Task: estimate the r²SCAN+rVV10 result for a free-standing (001) film of 6 cation layers cut from antipolar orthorhombic (Pbca) ZrO2 (indexed on a 10.1 × 5.3 × 5.1 Å cell, in-plane lattice relaxed, with areas as cut, bare) (remark: this method missed its lab check).
Answer: change from the bulk in the spacing between cation layers 1 and 2 (counted from the surface, mean of both faces) -1.3 %, change from the bulk in the spacing between cation layers 2 and 3 (counted from the surface, mean of both faces) 0.3 % and change from the bulk in the spacing between cation layers 3 and 4 (counted from the surface, mean of both faces) 0.1 %

Task: estimate the r2SCAN result for an additional C atom in a-Ru₅₀Ta₅₀ (in one cell, at the highest saddle of the easiest endless path, with nearby atoms Ru 1.92, Ru 2.05, Ta 2.07, Ta 2.16 Å away, without zero-point energy) (remark: not checked against measurements; for H in metallic glasses such barriers are mostly above the measured ones; a learned potential made the glass).
Answer: activation energy of permeation (per atom, from diamond) 1.12 eV and activation energy of diffusion 2.13 eV